First-principles data

1. In dangling-bond defect (two In–P back bonds, one In–O) in the interfacial region of Al2O3 on In-terminated InP(001), 0.4 Å into the InP from interface 2, the lower cation-terminated (001) face of InP against Al2O3, total charge 0, reaction: In-H + H′2 → In-H′ + HH′: HISS + transition-state theory with a kT/h prefactor (remark: one path at one site in one model; the products have a lower arrangement; not checked against measurements) log10 of the zero-point-corrected reverse rate per second (at 125 °C) 6.2, log10 of the zero-point-corrected reverse rate per second (at 400 °C) 9.2
2. Ge(111) with a monolayer of H (one on each outermost Ge atom), etch step (*Ge)Ge(OH)3 + HF(g) → *GeH + GeF(OH)3(g) (HF breaking the last Ge-Ge back bond), 1.25 nm² cell: HSE06-D3(BJ)//r2SCAN+rVV10 with a ωB97M-V cluster correction (remark: r2SCAN+rVV10 missed its lab check on barriers) activation barrier (from the adsorbed state) 2.20 eV, transition-state energy (relative to the separated reactants) 1.66 eV, reverse barrier (from the adsorbed products) 1.80 eV
3. amorphous Ga-Zn oxide (Ga:Zn = 5:1), O atom (bonded to 3 Ga at 1.86 to 1.90 Å) (the highest in coupling of 3 such), defect-free, quenched sample 7: HSE06 on r2SCAN geometries (remark: such values missed their lab check; a learned potential made the glass) quadrupole coupling C_Q of ¹⁷O 6.47 MHz
4. amorphous indium gallium oxide with an atomic In:Ga ratio of 1:2, Ga atom (bonded to 4 O; 3.04 Å from the defect) at an O vacancy holding two H (charge 0; as two H on metals; the missing O was bonded to 2 In and 1 Ga; nearest metals Ga at 1.9 Å, Ga at 2.7 Å, In at 2.9 Å, Ga at 3.2 Å and In at 3.3 Å): r²SCAN (remark: such values missed their lab check; a learned potential made the glass) quadrupole coupling C_Q of ⁷¹Ga -14.7 MHz, field-gradient asymmetry η 0.88
5. amorphous indium zinc oxide with an atomic In:Zn ratio of 1:2, Zn atom (with a share of the trapped electrons; neighbours O at 1.98, 2.03 and 2.04 Å; nearest metal Zn at 2.35 Å; 2.24 Å from the defect) at interstitial H (charge -1; as a hydroxyl; nearest metals Zn at 2.2 Å, In at 2.5 Å, Zn at 2.5 Å, Zn at 2.6 Å and Zn at 2.7 Å): r²SCAN (remark: a learned potential made the glass; it may ionize in a larger cell; metals trap two of the electrons, and in HSE06 such forms are almost never as stable as charge +1; includes a lasting rearrangement of the glass) gain of s electrons in the atom's sphere (relative to the same atom without the defect) 0.06
6. α-Al2O3, pair made of Al-site Ge and an O vacancy, net spin 1 μB at charge -2 and 0 μB at charge -3: DD-r2SCAN + one-dimensional multiphonon theory with HSE06 coupling (remark: the same atoms are lower as another defect; a lower electronic state was found; such values missed their lab check badly, and real capture can be far faster) direct multiphonon capture cross-section at 300 K (electron capture at charge -2) 8.9e-20 cm²
7. clean TiN(100), ordered monolayer of the sulfonic acid C6H6O3S (R-SO3H → RSO3* + ½ H2, R = phenyl), 3.2 molecules per nm², 2 per cell: r2SCAN+rVV10 on rev-vdW-DF2 geometries (remark: this kind of calculation missed its lab check; such changes were mostly too negative) change in work function on coating 0.64 eV
8. bare monoclinic ZrO2(-111), reaction ZnEt* → Zn* + Et* (further dissociation; following ZnEt2 → ZnEt* + Et*; the grafted Zn is bonded to one O of the surface), 1.33 nm² cell: RPBE//r2SCAN+rVV10 (remark: not checked against measurements; the saddle may be that of another motion) activation barrier 2.51 eV, reverse barrier -0.08 eV, overall barrier (largest rise from any state to a later one) 2.59 eV